Simulation summary

Calculations on Ag on Ga's site in InGaZnO4 (P2/m) (Ga and Zn ordered in rows, charge -1, spin 1/2, about Cs symmetry, nucleus: O with 1 Ga at 1.90 Å, 2 Zn at 2.02 Å and 1 Ag at 2.15 Å, 2.15 Å from the atom with the most spin) with DD-PBE0 on HSE06 geometries yield a Fermi contact hyperfine coupling a_iso of ¹⁷O of -55.4 MHz, a ¹⁷O anisotropic HFCC A_aniso (A∥ = A_iso + 2A_aniso) of -28.6 MHz and a Voronoi atomic spin population ρ of 0.168 electrons.